First-principles data

1. Pb9Te2Se (space group C2/m): PBEsol (remark: doubtful: it relaxed to a cell whose proportions differ from the given one's by over 8%) volume 31 Å³/atom